DFT results

[HSE06 + one-dimensional multiphonon theory] monoclinic hafnium oxide (space group P21/c), vacancy–F defect pair (V_O–F_O), O sites with 4 Hf ligands, mean bond length 2.20 Å, and 3 Hf ligands, mean bond length 2.08 Å, net spin moment 0 μB when the charge is -1 and 1 μB when it is -2 (remark: a lower electronic state was found; such values missed their lab check badly, and real capture can be far faster): electron capture cross section by direct multiphonon emission at 300 K for the defect in charge state -1 = 7.4e-18 cm², electron capture cross section by direct multiphonon emission at 150 K for the defect in charge state -1 = 2e-19 cm², electron capture cross section by direct multiphonon emission at 450 K for the defect in charge state -1 = 4e-17 cm², direct multiphonon electron capture coefficient at 300 K for the defect in charge state -1 = 7e-11 cm³/s, Ea of the electron capture cross section around 300 K, defect initially in charge state -1 = 0.12 eV
[r2SCAN + one-dimensional multiphonon theory with HSE06 coupling] 4H-silicon carbide, Cr dopant on a Si site, k configuration on the Si sublattice, M(q = 0) = 2 μ_B, M(q = -1) = 3 μ_B (remark: from an extrapolated curve; such values missed their lab check badly, and real capture can be far faster): electron capture cross section by direct multiphonon emission at 300 K for the defect in charge state 0 = 2.3e-15 cm²
[HISS + one-dimensional multiphonon theory with HSE06 coupling] β-Si3N4 (space group P63/m), Cr on Si's site, net spin 1 μB at charge +1 and 2 μB at charge 0 (remark: such values missed their lab check badly, and real capture can be far faster): hole capture cross section by direct multiphonon emission at 300 K for the defect in charge state 0 = 2.6e-17 cm²
[DD-r2SCAN + one-dimensional multiphonon theory with HSE06 coupling] germanium, Rh substitutional, total magnetic moment 1 μB for q = 0 and 0 μB for q = -1 (remark: the carrier changes its orbital on the way; from an extrapolated curve; other routes probably dominate; such values missed their lab check badly, and real capture can be far faster): hole capture cross section by direct multiphonon emission at 300 K for the defect in charge state -1 = 1.4e-15 cm²
[HSE06 + one-dimensional multiphonon theory] monoclinic gallium oxide, N interstitial defect, total magnetization (μB): 1 for q = 0, 0 for q = -1, metastable minimum for q = 0 (remark: the carrier changes its orbital on the way; such values missed their lab check badly, and real capture can be far faster): electron capture cross section by direct multiphonon emission at 300 K for the defect in charge state 0 = 1.8e-16 cm², electron capture cross section by direct multiphonon emission at 150 K for the defect in charge state 0 = 2.9e-16 cm², electron capture cross section by direct multiphonon emission at 450 K for the defect in charge state 0 = 1.2e-16 cm², direct multiphonon electron capture coefficient at 300 K for the defect in charge state 0 = 4e-09 cm³/s, Ea of the electron capture cross section around 300 K, defect initially in charge state 0 = -0.02 eV
[DD-r2SCAN + one-dimensional multiphonon theory with HSE06 coupling] alpha-quartz silica, vacancy–B defect pair (V_O–B_Si), total magnetization (μB): 0 for q = +1, 1 for q = 0, metastable minimum for q = +1 (remark: the carrier changes its orbital on the way; from an extrapolated curve; other routes probably dominate; such values missed their lab check badly, and real capture can be far faster): electron capture cross section by direct multiphonon emission at 300 K for the defect in charge state +1 = 2.9e-16 cm²
[HISS + one-dimensional multiphonon theory with HSE06 coupling] magnesium oxide, P dopant on an O site, total magnetic moment 1 μB for q = +2 and 2 μB for q = +1 (remark: one charge is never the lowest (negative U); a lower electronic state was found; one vibration describes it poorly; other routes probably dominate; such values missed their lab check badly, and real capture can be far faster): electron capture cross section by direct multiphonon emission at 300 K for the defect in charge state +2 = 4.1e-19 cm²
[r2SCAN + one-dimensional multiphonon theory with HSE06 coupling] monoclinic ZrO2 (space group P21/c), Os on Zr's site, net spin 0 μB at charge -2 and 1 μB at charge -3, in a metastable form at charge -2 (remark: a lower electronic state was found; one charge is never the lowest (negative U); the host also self-traps holes; from an extrapolated curve; other routes probably dominate; such values missed their lab check badly, and real capture can be far faster): hole capture cross section by direct multiphonon emission at 300 K for the defect in charge state -3 = 4.1e-24 cm²
[HISS + one-dimensional multiphonon theory with HSE06 coupling] zincblende Si0.5Ge0.5 (space group F-43m), B interstitial defect, atomically ordered alloy, net magnetization 1 μB/cell (q = 0), 0 μB/cell (q = -1), metastable structure at q = -1 (remark: one charge is never the lowest (negative U); a lower electronic state was found; such values missed their lab check badly, and real capture can be far faster): electron capture cross section by direct multiphonon emission at 300 K for the defect in charge state 0 = 8.1e-15 cm²
[HISS + one-dimensional multiphonon theory with HSE06 coupling] silicon, Pd substitutional, total magnetic moment 0 μB for q = 0 and 1 μB for q = -1 (remark: the spin is unsure; the carrier changes its orbital on the way; from an extrapolated curve; such values missed their lab check badly, and real capture can be far faster): electron capture cross section by direct multiphonon emission at 300 K for the defect in charge state 0 = 1.6e-17 cm²
[HSE06 + one-dimensional multiphonon theory] IGZO (space group P2/m), F interstitial defect, ordered-cation model, N↑ − N↓ equivalent to 3 μB at q = +2 and 2 μB at q = +1, q = +1 not in its lowest-energy configuration but a metastable one (remark: the same atoms are lower as another defect; the carrier changes its orbital on the way; such values missed their lab check badly, and real capture can be far faster): hole capture cross section by direct multiphonon emission at 300 K for the defect in charge state +1 = 5.8e-22 cm², hole capture cross section by direct multiphonon emission at 450 K for the defect in charge state +1 = 1.9e-20 cm², hole trapping coefficient at 300 K via direct multiphonon emission, trap charge state +1 prior to capture = 4.7e-15 cm³/s, activation energy of the hole capture cross section near 300 K for charge state +1 = 0.26 eV
[HISS + one-dimensional multiphonon theory with HSE06 coupling] aluminum nitride, Si dopant on a N site, total magnetic moment 3 μB for q = +2 and 2 μB for q = +1 (remark: the spin is unsure; such values missed their lab check badly, and real capture can be far faster): hole capture cross section by direct multiphonon emission at 300 K for the defect in charge state +1 = 4.8e-24 cm²
[DD-r2SCAN + one-dimensional multiphonon theory with HSE06 coupling] gallium nitride, O interstitial defect, total magnetization (μB): 1 for q = -1, 0 for q = -2, metastable minimum for q = -1 (remark: one charge is never the lowest (negative U); the carrier changes its orbital on the way; depends on where the coupling is taken; such values missed their lab check badly, and real capture can be far faster): electron capture cross section by direct multiphonon emission at 300 K for the defect in charge state -1 = 1.1e-18 cm²
[HISS + one-dimensional multiphonon theory with HSE06 coupling] α-Al2O3 (space group R-3c), Cr on Al's site, net spin 3 μB at charge 0 and 4 μB at charge -1 (remark: the carrier changes its orbital on the way; from an extrapolated curve; such values missed their lab check badly, and real capture can be far faster): electron capture cross section by direct multiphonon emission at 300 K for the defect in charge state 0 = 7.9e-18 cm²